CoPtNi (P3m1)
functional: PBEsol
Drude plasma energy (along c): 5.443 eV
resistivity times mean free path, ρλ (mean over directions): 5.992 10⁻¹⁶ Ω m²
resistivity times mean free path, ρλ (in the basal plane): 5.064 10⁻¹⁶ Ω m²
resistivity times mean free path, ρλ (along c): 9.460 10⁻¹⁶ Ω m²

CoPd (No. 187), lattice parameters set to CoCu values
functional: PBE
Drude plasma energy (along c): 6.537 eV
resistivity times mean free path, ρλ (mean over directions): 5.981 10⁻¹⁶ Ω m²
resistivity times mean free path, ρλ (in the basal plane): 5.670 10⁻¹⁶ Ω m²
resistivity times mean free path, ρλ (along c): 6.716 10⁻¹⁶ Ω m²

B2 NiMn (No. 221), under an applied pressure of 20 GPa
functional: PBEsol
Drude plasma energy (along c): 6.183 eV
resistivity times mean free path, ρλ (mean over directions): 6.837 10⁻¹⁶ Ω m²
resistivity times mean free path, ρλ (in the basal plane): 7.211 10⁻¹⁶ Ω m²
resistivity times mean free path, ρλ (along c): 6.195 10⁻¹⁶ Ω m²

CoCu (P63/mmc)
functional: PBE
Drude plasma energy (along c): 5.698 eV
resistivity times mean free path, ρλ (mean over directions): 6.585 10⁻¹⁶ Ω m²
resistivity times mean free path, ρλ (in the basal plane): 5.887 10⁻¹⁶ Ω m²
resistivity times mean free path, ρλ (along c): 8.627 10⁻¹⁶ Ω m²

TiCoAl2 (R-3m)
functional: PBE
Drude plasma energy (along c): 4.127 eV
resistivity times mean free path, ρλ (mean over directions): 8.626 10⁻¹⁶ Ω m²
resistivity times mean free path, ρλ (in the basal plane): 8.807 10⁻¹⁶ Ω m²
resistivity times mean free path, ρλ (along c): 8.286 10⁻¹⁶ Ω m²

Co2NiCu (No. 187)
functional: PBE
Drude plasma energy (along c): 5.398 eV
resistivity times mean free path, ρλ (mean over directions): 7.114 10⁻¹⁶ Ω m²
resistivity times mean free path, ρλ (in the basal plane): 6.253 10⁻¹⁶ Ω m²
resistivity times mean free path, ρλ (along c): 9.816 10⁻¹⁶ Ω m²

WRhCo2 (No. 123)
functional: PBE
Drude plasma energy (along c): 4.168 eV
resistivity times mean free path, ρλ (mean over directions): 13.92 10⁻¹⁶ Ω m²
resistivity times mean free path, ρλ (in the basal plane): 15.14 10⁻¹⁶ Ω m²
resistivity times mean free path, ρλ (along c): 11.98 10⁻¹⁶ Ω m²

Co2AlNi (No. 187)
functional: PBE
Drude plasma energy (along c): 4.524 eV
resistivity times mean free path, ρλ (mean over directions): 9.910 10⁻¹⁶ Ω m²
resistivity times mean free path, ρλ (in the basal plane): 8.517 10⁻¹⁶ Ω m²
resistivity times mean free path, ρλ (along c): 14.73 10⁻¹⁶ Ω m²

Ta2VC2Si (No. 107), lattice parameters set to Ta2NbC2Si values
functional: PBEsol
remark: doubtful
Drude plasma energy (along c): 0.808 eV
resistivity times mean free path, ρλ (along c): 185.1 10⁻¹⁶ Ω m²

PtCu2Co2 (R3m)
functional: PBE
remark: doubtful
Drude plasma energy (along c): 5.308 eV

IrCo2Ag (No. 156)
functional: PBE
Drude plasma energy (along c): 3.600 eV
resistivity times mean free path, ρλ (mean over directions): 8.626 10⁻¹⁶ Ω m²
resistivity times mean free path, ρλ (in the basal plane): 6.956 10⁻¹⁶ Ω m²
resistivity times mean free path, ρλ (along c): 16.60 10⁻¹⁶ Ω m²

Co3Cu (No. 139)
functional: PBE
Drude plasma energy (along c): 6.381 eV
resistivity times mean free path, ρλ (mean over directions): 6.373 10⁻¹⁶ Ω m²
resistivity times mean free path, ρλ (in the basal plane): 6.462 10⁻¹⁶ Ω m²
resistivity times mean free path, ρλ (along c): 6.201 10⁻¹⁶ Ω m²

PtCo2Ni (No. 123)
functional: PBE
Drude plasma energy (along c): 6.544 eV
resistivity times mean free path, ρλ (mean over directions): 6.444 10⁻¹⁶ Ω m²
resistivity times mean free path, ρλ (in the basal plane): 6.633 10⁻¹⁶ Ω m²
resistivity times mean free path, ρλ (along c): 6.095 10⁻¹⁶ Ω m²

VNbC (No. 156)
functional: PBEsol
remark: doubtful
Drude plasma energy (along c): 2.893 eV

L11 PtCo
functional: PBEsol
Drude plasma energy (along c): 5.453 eV
resistivity times mean free path, ρλ (mean over directions): 6.060 10⁻¹⁶ Ω m²
resistivity times mean free path, ρλ (in the basal plane): 5.194 10⁻¹⁶ Ω m²
resistivity times mean free path, ρλ (along c): 9.089 10⁻¹⁶ Ω m²

RuCo (No. 166), lattice parameters set to RuIr values
functional: PBEsol
Drude plasma energy (along c): 5.013 eV
resistivity times mean free path, ρλ (mean over directions): 5.657 10⁻¹⁶ Ω m²
resistivity times mean free path, ρλ (in the basal plane): 4.757 10⁻¹⁶ Ω m²
resistivity times mean free path, ρλ (along c): 9.097 10⁻¹⁶ Ω m²